Simulation summary

Calculations on the reaction HfCl4 → HfCl3* + Cl* at a full inhibitor layer of CF3COOH (bound by CF3COOH → C2OF3* + O* + ½ H2; 3.4 per nm²), less one molecule per cell, on bare W(110) (1.48 nm² cell) with optB88-vdW//r2SCAN+rVV10 (remark: not checked against measurements) yield an adsorbed-product state energy with respect to the isolated reactants of -1.85 eV.
With transition-state theory on rev-vdW-DF2//r2SCAN+rVV10, we obtain for tricarbonyl(trimethylenemethane)ruthenium adsorbed on a full inhibitor layer of trimethylamine (bound by NMe3 → C3H8N* + ½ H2; 3.2 per nm²), less one molecule per cell, on Ru (0001), bare (1.57 nm² cell) (remark: not checked against measurements; it binds more strongly between the inhibitors; with estimated vibrations) an Arrhenius activation energy of molecular desorption at 250 °C of 0.55 eV, a log10 of the first-order rate constant for molecular desorption in s⁻¹ at 150 °C of 11.0 and a log10 of the first-order rate constant for molecular desorption in s⁻¹ at 250 °C of 12.3.
With r2SCAN, we obtain for an H atom (neighbours Ga at 1.65 Å (which has 4 O), Zn at 1.75 Å (3 O); nearest O at 2.80 and 2.82 Å) at an O vacancy holding one H (charge 0; as H on metal; the missing O was bonded to 1 In, 1 Ga and 1 Zn; nearest metals Ga at 1.7 Å, Zn at 1.9 Å, Zn at 2.9 Å, In at 3.1 Å and In at 3.6 Å) in low-density a-InGaZnO4 (ρ = 5.24 g/cm³) (remark: a learned potential made the glass; it may ionize in a larger cell) a N_s↑ − N_s↓ in the atom's PAW sphere of 0.002 electrons.
With B3LYP-D4/C-PCM, we obtain for the transition state in the aqueous oxidation of the Si-Ge bond of Si(OSiH3)(GeH3)2-GeH3 (a cluster model of SiGe under its native oxide) by peracetic acid (3 further explicit waters, etchant at 1 mol/L, one-step oxidation; at this point: Si-O forms, Ge-O forms, Si-Ge breaks, O-O breaks and H transfer) a length of the Si–Ge bond to the leaving group of 2.488 Å, an imag. freq. (abs. value) of 499 cm-1, a silicon–oxygen separation along the forming bond of 1.841 Å and a ∠(forming bond, bond to LG) of 72 °.
Calculations on CpH on Rh(111) with rev-vdW-DF2 (remark: this method missed its lab check on binding energies) yield a harmonic ΔG_ads at 200 °C, 10 Pa of -0.94 eV, a harmonic ΔG_ads at 300 °C, 10 Pa of -0.66 eV and a harmonic ΔG_ads at 400 °C, 10 Pa of -0.38 eV.
Calculations on CH2C* → CH2* + C* on the Si-terminated (011) surface of MnP-type RhSi (b < a < c) with rev-vdW-DF2 yield a transition-state C–C bond length for the bond being broken of 2.15 Å, a magnitude of the imaginary vibrational wavenumber at the saddle point, slab kept rigid of 374 cm-1, a net Bader charge on the adsorbate in the activated complex of -1.64 e and a ZPE correction to the forward barrier of -0.08 eV.
Calculations on the reaction Si-H + H2O → Si-OH + H2 of one molecule with one Si-H bond in a-Si:H supercell of composition H12Si108 (hydrogen atomic fraction 10%) (at one 1.5 Å bond picked for a low transition state, with the attacked Si bonded to H at 1.50, Si at 2.30, Si at 2.32 and Si at 2.32 Å, and the leaving H to 1 Si) with transition-state theory on r2SCAN+rVV10 (remark: not checked against measurements; a learned potential made the glass; some cells of the glass have a lower form; no tunnelling or back reaction) yield a base-10 logarithm of the per-bond reaction rate in s⁻¹ under equilibrium with the gas phase (p = 1 bar, T = 400 °C) of -2.6 and a base-10 logarithm of the per-bond reaction rate in s⁻¹ under equilibrium with the gas phase (p = 1 bar, T = 900 °C) of 0.9.
Calculations on Gd on Sn's site in rutile SnO2 (P42/mnm) with r2SCAN with HSE06 band edges + a polaron self-interaction correction (remark: the host's gap may be too narrow; this method missed its lab check; 4f levels left out) yield a transition level ε(0/-) measured from the VBM of 0.89 eV and a transition level ε(0/-) measured down from the CBM of 1.97 eV.
Calculations on a wurtzite AlN(0001) capacitor with short-circuited Rh(110) electrodes (8 cation planes thick, fcc Rh strained to fit the film, abrupt single-domain model) with r2SCAN+rVV10 (remark: this method missed its lab check; includes any change in the interface's bonding) yield a change in electron barrier height on polarisation reversal (pointing away from the electrode minus towards it) of 1.06 eV, an n-type SBH difference between polarization states (away from minus toward the electrode, scaled to large film thickness) of 1.11 eV and an effective screening length of the metal–ferroelectric interface of 0.036 Å.
Calculations on electron-attachment-induced fragmentation of gaseous Li(OH) into OH⁻ and a neutral lithium atom with ωB97M-V//ωB97X-D3(BJ) (remark: not checked against measurements) yield a thermochemical threshold at 0 K of 2.68 eV.
Calculations on the gas-phase reaction Ru(EtCp)(dmpd) → Ru(EtCp) + dmpd (dmpd: 2,4-dimethylpentadienyl) with a collision-limit estimate on ωB97M-V//PBE0-D3(BJ) with Lindemann falloff (remark: not checked against measurements; unsure, as CCSD(T) disagrees) yield a log10 of the upper limit to the rate constant in s⁻¹ at 300 °C in 100 Pa of N2 of -24.2.
Calculations on the reaction TiBr4(g) + 1/2 Si2Cl6(g) + 7/2 H2(g) → TiSi(s) + 4 HBr(g) + 3 HCl(g) with RPBE//rev-vdW-DF2 (remark: this method missed its lab check, putting depositions too far uphill) yield an electronic energy of reaction of 5.28 eV, a reaction free energy ΔG(T = 200 °C, p_i = 1 bar for each gas) of 3.81 eV, a reaction free energy ΔG(T = 300 °C, p_i = 1 bar for each gas) of 3.52 eV and a reaction free energy ΔG(T = 400 °C, p_i = 1 bar for each gas) of 3.24 eV.